Calculated properties

- TaNbP$_2$ (C2), C2 order: WC (remark: doubtful: it includes the strain energy of another functional's geometry) relative energy vs. the Pc ordering with 38% heteroatomic pairs -0.148 meV atom⁻¹